Crystal, System, Functional, Remark, Mean static electronic polarisability [Å3]
gaseous Hf(OMe)4(OH2), name: aquatetramethoxohafnium, ωB97M-V without VV10//ωB97X-D3(BJ), not checked against measurements, 17.6